DFT results

According to rev-vdW-DF2, Y2SSe2 (R3m) (on the lattice of Bi2SSe2) has a Voigt–Reuss–Hill shear modulus of 14.38 GPa, an E$_{Hill}$ of 36.21 GPa, a C11 of 82.46 GPa, a C12 of 21.30 GPa and a C13 of 8.19 GPa.
According to AM05, tetragonal rutile vanadium(IV) oxide has a density of states within about 0.2 eV of the Fermi energy of 0.535 states/eV per atom, a degree of spin polarisation around E$_F$ of 84.13 % and a largest single-site spin moment (m$_{max}$) of 1.022 μ_B.